| compound | symmetry | case | functional | ML-potential V_Be hopping barrier E_mig for the easiest percolating pathway [eV] |
|---|---|---|---|---|
| Be13Si2P6 | #217 | ion: Be, by: vacancy, directions: 1 | a learned potential (on structures that it relaxed and DFT didn't) | 0.72 |